DFT results

rhombohedral BaTiO3, carbon-for-oxygen substitution (CO)
functional: r2SCAN
remark: the spin is unsure
unpaired electron count at charge +6: 0.0
unpaired electron count at charge +4: 0.0
unpaired electron count at charge 0: 2
unpaired electron count at charge -2: 0.0
C site-projected magnetic moment inside the PAW augmentation sphere, defect charge 0: 0.76 μB